Crystal	Symmetry	System	Method	Remark	Result
Ga$_{2}$Al$_{2}$N$_{3}$As	No. 8	neutral arsenic antisite on the gallium site ($\mathrm{As_{Ga}}$) (site 3 of 4), relative to the pure elements, supercell of 32 atoms	r2SCAN+SOC	doubtful: it includes the strain energy of another functional's geometry	ΔE$_{f}$ 2.47 eV
SrPtPd$_{2}$As	No. 12	yttrium replacing strontium ($\mathrm{Y_{Sr}}$), sublattice concentration 1/6	OFR2	doubtful: it includes the strain energy of another functional's geometry	substitution energy -0.69 eV
GeSi$_{7}$C$_{7}$Sn	No. 160	-	rMS-RPBEl	-	electronic DOS in a window of about ±0.4 eV centered on the Fermi energy 0.089 states/eV per atom
MgZn$_{2}$SeTe$_{2}$	No. 156	neutral zinc self-interstitial ($\mathrm{Zn_{i}}$), relative to the pure elements, supercell of 24 atoms	LAK	doubtful: it includes the strain energy of another functional's geometry	ΔE$_{f}$ 2.78 eV
Sc$_{5}$TiAs$_{6}$	No. 12	neutral arsenic vacancy ($\mathrm{V_{As}}$) (site 1 of 2), relative to the pure elements, supercell of 36 atoms	r2SCAN meta-GGA	-	ΔE$_{f}$ 3.48 eV
Cu$_{2}$InAlTe$_{4}$(100) surface	No. 82	6.1-Å-thick slab	HSE06 hybrid DFT	-	surface energy γ 0.52 J/m²
Y$_{2}$CoSi$_{2}$(010) surface	No. 12	4.1-Å-thick slab	DFT (PBEsol)	-	work function Φ 3.44 eV
MgNbCo2	P4/mmm	-	DFT (PBEsol)	-	elastic tensor component C$_{12}$ 139.6 GPa; elastic tensor component C$_{13}$ 79.10 GPa; elastic tensor component C$_{33}$ 142.0 GPa; elastic tensor component C$_{44}$ 62.62 GPa; largest local magnetic moment (spin contribution) 0.337 μ_B; Poisson's ratio ν$_{H}$ in the Hill approximation 0.295